ordered In0.5Al0.25Ga0.25Sb0.25As0.75 (space group Cm, no. 8) was studied in SCAN+rVV10, where its formation energy equals -0.29 eV/atom.

Within PET-OMat-S (machine-learned potential), Ir5Co (space group P4/mmm) is found to have a formation energy of 0.02 eV/atom.